DFT results

Task: estimate the DFT (PBEsol) result for alpha-tungsten monoboride (I41/amd) (at 10 GPa).
Answer: density of states within about 0.2 eV of the Fermi level 0.289 states/eV per atom